At the PBEsol+U level, Ag2TiMoO6 (P4/mmm) (remark: doubtful) shows a density of states within about 0.2 eV of the Fermi energy of 0.143 states/eV per atom.

According to optB88-vdW, IrRhCo2 (Cm) has a density of states within about 0.2 eV of the Fermi energy of 1.460 states/eV per atom, a mean Fermi velocity ⟨vF⟩ of 3.110 10⁵ m/s, a degree of spin polarisation around EF of -4.07 % and a maximum site-projected spin moment of 1.050 μ_B.

According to PW91, SrSnGe2 (P4/mmm) (at 0.5 GPa) (remark: doubtful) has a density of states within about 0.2 eV of the Fermi energy of 0.515 states/eV per atom and a mean Fermi velocity ⟨vF⟩ of 5.569 10⁵ m/s.

At the RPBE level, LiMo3S6 (P-3m1) shows a density of states within about 0.2 eV of the Fermi energy of 0.561 states/eV per atom.

At the r2SCAN meta-GGA level, Ti2ZrMoC4 (C2/m) ((001) biaxial strain, ε = -0.5%) shows a density of states within about 0.2 eV of the Fermi energy of 0.326 states/eV per atom, an E_strain of 1.083 meV atom⁻¹ and an average in-plane stress (tensile positive) of -3.071 GPa.

At the DFT-LDA level, WNbC2 (Pmm2) (at the lattice parameters of WVC2) shows a density of states within about 0.2 eV of the Fermi energy of 0.527 states/eV per atom and a mean Fermi velocity ⟨vF⟩ of 4.218 10⁵ m/s.

According to r2SCAN meta-GGA, SrScB4C4 (P4/m) (uniaxial strain ∥ [110]: -3%, transverse dimensions constant) has a density of states within about 0.2 eV of the Fermi energy of 0.097 states/eV per atom.

At the DFT (PBE) level, Cd2SSe (P4/mmm) (remark: doubtful) shows a density of states within about 0.2 eV of the Fermi energy of 0.096 states/eV per atom.